Simulation summary

We ran HSE06 on r2SCAN geometries on an O atom (bonded to 2 In and 1 Ga; 2.70 Å from the defect) at an O vacancy holding two H (charge 0; as two H on metals; the missing O was bonded to 2 Ga and 2 Zn; nearest metals Ga at 1.8 Å, Zn at 2.1 Å, Ga at 2.7 Å, Zn at 2.7 Å and Zn at 3.6 Å) in amorphous InGaZnO4 of low density (5.24 g/cm³) (remark: such values missed their lab check; a learned potential made the glass; includes a lasting rearrangement of the glass) and found that its NQCC C_Q for ¹⁷O is 4.72 MHz.